Simulation summary

According to r2SCAN meta-GGA, P42/nmc tetragonal Hf₀.₅Zr₀.₅O₂, Dy on 12.5% of cation sites, compensating O vacancies on 3.12% of O sites (zero external stress, random alloy modelled by one Hf₁₄Zr₁₄Dy₄O₆₂ SQS) (remark: the same calculation in r2SCAN+rVV10 missed its lab check; the tetragonal cell is distorted, and is tetragonal only on average; nearer to cubic than to tetragonal) has a mean static relative permittivity at constant strain of 34.1, a minimum principal static dielectric constant (clamped, constant strain) of 25.8, an intermediate principal clamped static permittivity ε^S of 33.0 and a largest principal static dielectric constant at fixed strain of 43.5.